At the RPBE on r2SCAN+rVV10 geometries level, a short-circuited Ir(001)/PbTiO₃(001)/Ir(001) capacitor with a tetragonal P4mm film (17 cation planes thick, ending in PbO, fcc Ir strained to fit the film, abrupt single-domain model) (remark: the same calculation in r2SCAN+rVV10 missed its lab check; includes any change in the interface's bonding) shows a change in the electron barrier on polarization switching (pointing away from the electrode minus toward it) of -0.17 eV.